At the PBEsol level, LuOPZn (R-3m) shows a ΔE$_{f}$ of -1.9 eV atom⁻¹.

At the PBEsol level, Bi$_{2}$CsMg$_{2}$Na (P4mm) shows a cell volume per atom of 35 Å^3/atom.

At the HSE06+D3(BJ) level, Br$_{2}$Cl$_{2}$MoO (P1) shows a highest Γ-point phonon frequency of the simulation cell of 1039 1/cm and a mixing energy relative to MoOCl$_{4}$ and MoOBr$_{4}$ in the I4 structure of 0.962 meV per atom.

According to r2SCAN, Cu$_{3}$Sc$_{3}$Se$_{8}$Si (P-4) (-3.6% biaxial strain in the (001) plane, other dimensions held) has a strain energy per atom of 21.79 meV per atom and a direction-averaged in-plane stress σ$_{ip}$ (positive for tension) of -4.241 GPa.

At the rSCAN level, Hf$_{2}$Ir$_{9}$Ti (P-3m1) shows a DOS near E$_{F}$ (about ±0.4 eV) of 0.681 states/eV per atom.